DyCoSi2 [Cmcm] was studied in RPBE (remark: +1.77 eV on another face), where its hydrogen adsorption energy minus sulfur adsorption energy calculated with the RPBE functional equals 1.48 eV.